gaseous Ru(CO)(N2) (name: carbonyl(dinitrogen)ruthenium) was studied in binary-encounter-Bethe (BEB) theory on Hartree-Fock orbitals with an ωB97M-V threshold (remark: not checked against measurements; Hartree-Fock's electronic state may differ from DFT's), where its electron-impact ionization rate constant (Maxwellian EEDF, T_e = 2 eV) equals 7e-16 m³/s, its electron-impact ionization rate constant (Maxwellian EEDF, T_e = 3 eV) equals 4e-15 m³/s, its electron-impact ionization rate constant (Maxwellian EEDF, T_e = 5 eV) equals 2e-14 m³/s and its electron-impact ionization rate constant (Maxwellian EEDF, T_e = 10 eV) equals 8.5e-14 m³/s.
a substrate-free HfO2 film with a thickness of 6 cation layers, cut parallel to the (010) plane of the polar Pca21 crystal (polar axis: c, adsorbate: O as peroxide, atoms added per face per cell: 1, cell area: 26 Å²) was studied in r²SCAN+rVV10 (remark: not checked against measurements), where its surface stress component parallel to the 5.04 Å lattice vector (positive = tensile) equals 3.89 N/m, its surface stress τ transverse to the 5.04 Å unit-cell edge (τ > 0 tensile) equals 3.84 N/m and its magnitude of the surface shear stress along the 5.04 Å cell edge equals 3.40 N/m.
Within B3LYP-D4/C-PCM with no outer waters, aqueous [CoCl4]²⁻ (tetrahedral, quartet) is found to have an internuclear distance of the Co–Cl bond of 2.324 angstrom.
Within RPBE//rev-vdW-DF2, SiHOH* → SiOH* + H* on Ru(0001) (remark: not checked against measurements; a bond is so stretched that an adsorbate may be little more than its pieces) is found to have a ΔE of reaction with adsorbates at infinite separation of -0.15 eV.